Within HSE06, a silicon–vacancy defect pair (Si(As)–V(As)) in zincblende gallium arsenide (remark: v_As can rearrange into a lower defect) is found to have a binding energy (positive if they attract) (Si_As(-1) + v_As(+3) → Si_As–v_As(+2)) of 0.85 eV, a binding energy (positive if they attract) (Si_As(-1) + v_As(+1) → Si_As–v_As(0)) of 0.41 eV and a binding energy (positive if they attract) (Si_As(-1) + v_As(-1) → Si_As–v_As(-2)) of -0.12 eV.
An oxygen–oxygen defect pair (Oᵢ–Oᵢ) in cubic yttrium oxide (Ia3̄) was studied in PBE0, where its binding energy (positive if they attract) (O_i(+1) + O_i(+1) → O_i–O_i(+2)) equals -0.21 eV, its binding energy (positive if they attract) (O_i(0) + O_i(+1) → O_i–O_i(+1)) equals 0.19 eV, its binding energy (positive if they attract) (O_i(0) + O_i(0) → O_i–O_i(0)) equals 0.09 eV and its binding energy (positive if they attract) (O_i(-2) + O_i(0) → O_i–O_i(-2)) equals 0.35 eV.